1. Si: silicon with 5 H added, structure 4779f5: PBEsol E − E_initial -0.98 eV